Simulation summary

C6H14F2N2O10Sn2 (space group P-1), at 1 gigapascals
functional: rVV10
remark: doubtful
harmonic mean of the directional hole effective masses: 2.881 m₀

NaCaHfNbO6 (space group F-43m)
functional: mBJ
remark: doubtful
harmonic mean of the directional hole effective masses: 1.820 m₀

BaSc2S4O12 (space group P-1)
functional: PBEsol
harmonic mean of the directional hole effective masses: 1.589 m₀

YBiO2Se (space group Cmcm), -1.2% biaxial strain in the (100) plane
functional: PBEsol
harmonic mean of the directional hole effective masses: 0.579 m₀
energy relative to the unstrained structure: 2.731 meV/atom
average in-plane normal stress (+ tensile, − compressive): -2.115 GPa

nitric oxide (NO) (space group P21/c)
functional: rev-vdW-DF2
remark: doubtful
harmonic mean of the directional hole effective masses: 5.904 m₀

C4H6N4O3S2 (space group P-1), -1.5% (100) biaxial strain, out-of-plane dimension fixed
functional: r2SCAN+D4
remark: doubtful
harmonic mean of the directional hole effective masses: 5.581 m₀

CaBiSe2Br (space group C2/m), +1.5% (001) biaxial strain, out-of-plane dimension fixed
functional: r2SCAN
harmonic mean of the directional hole effective masses: 2.197 m₀
energy relative to the unstrained structure: 2.852 meV/atom
average in-plane normal stress (+ tensile, − compressive): 1.024 GPa

CsCrTe2 (space group R3m), +1% (0001) biaxial strain
functional: WC
remark: doubtful
harmonic mean of the directional hole effective masses: 1.566 m₀

MgSbTe2Br (space group C2/m)
functional: PBEsol
harmonic mean of the directional hole effective masses: 0.443 m₀
Hill shear modulus: 15.32 GPa
polycrystalline Young's modulus (Hill): 38.31 GPa
νH: 0.250
longitudinal sound speed in the polycrystalline material: 2.966 km/s

CH3Cl3Sn (space group Pnma)
functional: rVV10
remark: doubtful
harmonic mean of the directional hole effective masses: 1.339 m₀

GaBN2 (space group P-6m2), at 3 gigapascals
functional: r2SCAN+D3(BJ)
remark: doubtful
harmonic mean of the directional hole effective masses: 0.512 m₀

Pb2Hg3ZnS6 (space group P3m1)
functional: PBEsol
harmonic mean of the directional hole effective masses: 0.305 m₀

Rb2InGaAs2O (space group Cm), at 3 GPa
functional: r2SCAN-L
remark: doubtful
harmonic mean of the directional hole effective masses: 0.443 m₀

HgZn5Se4Te2 (space group P31m)
functional: PBEsol
harmonic mean of the directional hole effective masses: 0.179 m₀

C6H8N8O8 (space group C2/m), at 4.5 GPa
functional: r2SCAN+D3(BJ)
harmonic mean of the directional hole effective masses: 1.005 m₀

barium fluoride (BaF2) (space group P63/mmc), at 8 gigapascals
functional: PBEsol
harmonic mean of the directional hole effective masses: 1.966 m₀
median photon energy of the optical transitions: 12.85 eV